- FeB-type CuLa, (001) surface plane, CuLa termination above CuLa: r²SCAN electron work function 2.74 eV
- Ti3VC4 (space group Cmmm), (110) surface, ending in half a plane of Ti over 2 C: r²SCAN electron work function 2.88 eV
- orthorhombic Mg2GeO4 (space group Pnma), chlorine substituting for oxygen (Cl(O)), Wyckoff 8d, x = 0.16, y = 0.52, z = 0.27, optimal growth conditions for forming this defect: r²SCAN with HSE06 band edges energy of defect formation with the Fermi level at the gap centre 1.30 eV
- tetragonal Co5V4Sb5 (space group I-4), (110) surface plane, a half-occupied layer of Sb termination above Co, from the bulk band edges: HSE06 IP 5.01 eV
- orthorhombic Pr4N2Te3 (space group Pnma), (001) surface plane, Te termination above Pr: r²SCAN+rVV10 surface relaxation Δz of the outer Te atoms (relative to the slab center, outward positive) -0.17 Å
- orthorhombic NbScB4 (space group Immm), isolated Cu solute atom: r²SCAN (remark: it replaces Sc) ΔH_sol at saturation 1.49 eV, ΔV on adding the solute -2.3 Å³ per solute atom
- triclinic C13H7CdNO5 (space group P-1): r²SCAN+rVV10 cell volume per atom 9.9 Å³ per atom
- monoclinic Ga2SrO4 (space group P21/c), (100) surface plane, O termination above O and Ga, from the bulk band edges: HSE06 IP 7.47 eV
- strontium vanadate fluorapatite (V3Sr5O12F), neutral vanadium vacancy (Vac(V)), under vanadium-rich conditions: r²SCAN E_f 13.20 eV
- monoclinic HfO2 (space group P21/c), tin hopping between interstitial positions, monoclinic, charge state 0: HSE06 ΔEm ([1 0 1] direction) 2.12 eV
- rhombohedral LuRbO2 (space group R-3m), cerium substituting for lutetium (Ce(Lu)): r²SCAN with HSE06 band edges zero-phonon energy for hole capture at a centre of charge 0 3.34 eV, lattice reorganization energy λ (h⁺ capture, initial q = 0) 1.01 eV, average phonon energy for hole capture in charge state 0 58 meV, S (Huang–Rhys, lower bound) for h⁺ capture at q = 0 17.3, classical nonradiative hole-trapping barrier (defect charge 0 before capture) 1.34 eV, Eem (radiative h⁺ capture, initial charge 0) 2.33 eV
- monoclinic LaSbS2Br2 (space group P21/c), bromine vacancy (V(Br)), crystallographic site 4e, x/a = 0.42, y/b = 0.12, z/c = 0.37: r²SCAN+rVV10 with HSE06 band edges (remark: further charges may be stable) zero-phonon energy for hole capture at a centre of charge 0 2.21 eV, lattice reorganization energy λ (h⁺ capture, initial q = 0) 0.93 eV, average phonon energy for hole capture in charge state 0 17 meV, S (Huang–Rhys, lower bound) for h⁺ capture at q = 0 53.6, classical nonradiative hole-trapping barrier (defect charge 0 before capture) 0.45 eV, Eem (radiative h⁺ capture, initial charge 0) 1.29 eV